Within HSE06-D3(BJ)//r2SCAN+rVV10, the reaction Hf* + 4 F* + Al(CH3)3(g) → Hf vacancy + HfF3(CH3)(g) + AlF(CH3)2(g) at a top Hf atom (originally bonded to 6 F) on HfF<sub>4</sub>(-111) slab (1.78 nm² supercell) (remark: r2SCAN+rVV10 missed its lab check on which materials etch) is found to have an energy change of the overall reaction per etched atom of 2.90 eV.
A surface O atom (bonded to H and Zn; accepting an H bond from O; 0.6 Å above the adsorbate-free surface's top heavy atom; one of 2 alike) beside intact adsorbed H2O2 on hydroxylated wurtzite ZnO(0001) with a bridging OH density of 5.6 × 10¹⁴ cm⁻² (at a coverage of 0.92/nm²) was studied in r2SCAN ΔSCF on r2SCAN+rVV10 geometries (remark: the slab has an unscreened polarization field; the slab's own field lowers the top's lines by roughly 0.2 eV against the substrate's; at best metastable, as a reacted form is lower; a bond of the surface opens), where its O 1s BE (vs. E<sub>vac</sub> of the adsorbate-free surface, one-point calibration to experiment) equals 534.59 eV, its ΔE<sub>B</sub>(O 1s) relative to the substrate line equals 1.31 eV and its initial-state O 1s chemical shift referenced to the substrate signal equals -0.12 eV.
Within harmonic transition-state theory on r2SCAN+rVV10//rev-vdW-DF2, CH<sub>3</sub>CH(CH<sub>3</sub>)OH* → CH<sub>3</sub>C(CH<sub>3</sub>)OH* + H* on Rh(111) with 2.5 nm⁻² of preadsorbed N,N'-dimethylacetamidinate (1.57 nm² cell, Me-amd: N,N'-dimethylacetamidinate) (remark: the same calculation in rev-vdW-DF2 missed its lab check on clean surfaces' barriers; the slab's lower magnetic state isn't used; may be too fast, as any rise to the separated fragments isn't counted) is found to have a decadic logarithm of the forward rate coefficient in s⁻¹ at 200 °C of 3.7, a decadic logarithm of the forward rate coefficient in s⁻¹ at 300 °C of 5.3 and a decadic logarithm of the forward rate coefficient in s⁻¹ at 400 °C of 6.4.
The recoil ejection of HfF from the surface of fluorinated m-HfO<sub>2</sub>(001) (7.6 bridging F nm⁻²), further modified with 0.9 nm⁻² of O each replaced by 2 F (outward normal kick, whole HfF moiety, anchored by 3 Hf-O and 3 Hf-F bonds, Hf 1.70 Å below the highest atom, 1.06 nm² cell, 0 K) was studied in r2SCAN molecular dynamics (remark: not checked against measurements), where its outward E<sub>kin</sub> of HfF<sub>4</sub> after escape (estimate for 16.59 eV recoil) equals 3.41 eV, its outward E<sub>kin</sub> of HfF<sub>4</sub> after escape (estimate for 17.77 eV recoil) equals 4.88 eV and its outward E<sub>kin</sub> of HfF<sub>4</sub> after escape (estimate for 29.61 eV recoil) equals 17.05 eV.